Computed values

formula, symmetry, system, theory, result
boron nitride, "Fmm2, #42", "nanosheet, 2 monolayers", rev-vdW-DF2, ionization potential 5.9 eV
(001) nickel surface, "Fm-3m, #225", t_film = 3.5 Å, GGA-PBE, mean distance to the nearest neighbour 2.401 Å; distance between the film's outermost nuclei 1.634 Å; shortest distance between two atoms 2.401 Å
(110) titanium aluminide surface, "Pmmm, #47", t_film = 9.5 Å, DFT-LDA, work function 4.4 eV
1T-titanium diselenide, -, -, rev-vdW-DF2, formation energy -1.2 eV/atom